(112̄0) 180° domain wall in wurtzite BN, the armchair inversion boundary, at +4% biaxial strain across the polar axis | HSE06 on r2SCAN+rVV10 geometries (remark: not checked against measurements) | domain wall energy density 774.8 mJ/m² | domain-wall migration barrier per unit area 963.2 mJ/m²